DFT results

compound & system & functional & remark & lower limit of log10 of the uptake rate on W(110) over that on fluorinated Si3N4 (250 °C) & lower limit of log10 of the uptake rate on W(110) over that on fluorinated Si3N4 (350 °C) & upper limit of log10 of the uptake rate on W(110) over that on fluorinated Si3N4 (250 °C) & upper limit of log10 of the uptake rate on W(110) over that on fluorinated Si3N4 (350 °C) \\
\hline
bare W(110) versus amorphous Si3N4 with 4.3 F and 4.3 NH per nm² & initial uptake of tetrakis(dimethylamido)hafnium after the inhibitor (dimethylamino)trimethylsilane (100 Pa; a full layer wherever it stays), under 10 Pa of precursor & transition-state theory on optB88-vdW//r2SCAN+rVV10 (no better than guessing on published processes) & r2SCAN+rVV10 missed its lab check on sticking probabilities; first steps on ideal surfaces, not a film's selectivity; one patch of a glass that a learned potential made; the limits are for a further step that takes 1 s or no time; the slab has a lower form; this approach missed its lab check on selectivity; uptake on W(110) may be too high & -10.8 & -9.7 & -9.0 & -7.7 \\